r²SCAN+rVV10 run on SrHf3O6F2 (P2/c) finished: crystallographic density D_x = 7.38 g/cm^3, atomisation energy per atom = 7.28 eV per atom